First-principles data

| Compound | Case | Functional | Remark | Isotropic ¹¹⁹Sn hyperfine coupling a [MHz] | Axial ¹¹⁹Sn hyperfine coupling b (A∥ = a + 2b) [MHz] |
|---|---|---|---|---|---|
| tetragonal rutile tin(IV) oxide | gallium–indium defect pair (Ga_Sn–In_Sn), charge -1, spin 1/2, about Cs symmetry, nucleus: Sn with 6 O at 2.06 to 2.08 Å, 4.79 Å from the atom with the most spin, mean of 2 alike | PBEsol on HSE06 geometries | the isotropic part lacks core polarization | 19.4 | -0.40 |
| elemental silicon (Si) | platinum–tin defect pair (Pt_Si–Sn_Si), charge +1, spin 1/2, about Cs symmetry, nucleus: Sn with 3 Si at 2.55 to 2.56 Å and 1 Pt at 2.59 Å, part of the defect, 3.92 Å from the atom with the most spin | hybrid DFT (HSE06) | the isotropic part lacks core polarization | 105 | -5.91 |
| baddeleyite-type hafnium(IV) oxide | tin–strontium defect pair (Sn_Hf–Sr_Hf), charge -1, spin 1/2, about C1 symmetry, nucleus: Sn with 6 O at 1.99 to 2.14 Å, part of the defect, 2.78 Å from the atom with the most spin | DD-PBE0 on HSE06 geometries | this charge is never the stable one; the isotropic part lacks core polarization | 108 | 4.54 |